chalcopyrite InLiSe2 by G₀W₀@r2SCAN (with r2SCAN's spin-orbit coupling added) -> calculated excess of the least direct gap over the band gap by G0W0 with spin-orbit coupling 0.00 eV
MgGeAs2 [#122] by G₀W₀@r2SCAN (with r2SCAN's spin-orbit coupling added) -> calculated excess of the least direct gap over the band gap by G0W0 with spin-orbit coupling 0.00 eV
tetragonal InTlSe2 [#140] by G₀W₀@r2SCAN (with r2SCAN's spin-orbit coupling added) -> calculated excess of the least direct gap over the band gap by G0W0 with spin-orbit coupling 0.00 eV
wurtz-stannite GaCd2AgS4 by G₀W₀@r2SCAN (with r2SCAN's spin-orbit coupling added) -> calculated excess of the least direct gap over the band gap by G0W0 with spin-orbit coupling 0.00 eV
Cd2SeS [#156] by G₀W₀@r2SCAN (with r2SCAN's spin-orbit coupling added) -> calculated excess of the least direct gap over the band gap by G0W0 with spin-orbit coupling 0.00 eV
arsenopyrite-type RuSbS by G₀W₀@r2SCAN (with r2SCAN's spin-orbit coupling added) -> calculated excess of the least direct gap over the band gap by G0W0 with spin-orbit coupling 0.11 eV
AcAlO3 [Pm-3m] by G₀W₀@r2SCAN (with r2SCAN's spin-orbit coupling added) -> calculated excess of the least direct gap over the band gap by G0W0 with spin-orbit coupling 0.00 eV
Ag2ZnSnSeS3 [Cm] by G₀W₀@r2SCAN (with r2SCAN's spin-orbit coupling added) -> calculated excess of the least direct gap over the band gap by G0W0 with spin-orbit coupling 0.00 eV
NaInTe2 [I4/mcm] by G₀W₀@r2SCAN (with r2SCAN's spin-orbit coupling added) -> calculated excess of the least direct gap over the band gap by G0W0 with spin-orbit coupling 0.27 eV
monoclinic TaInO4 by G₀W₀@r2SCAN (with r2SCAN's spin-orbit coupling added) -> calculated excess of the least direct gap over the band gap by G0W0 with spin-orbit coupling 0.21 eV
chalcopyrite ZnSiAs2 [I-42d] by G₀W₀@r2SCAN (with r2SCAN's spin-orbit coupling added) -> calculated excess of the least direct gap over the band gap by G0W0 with spin-orbit coupling 0.00 eV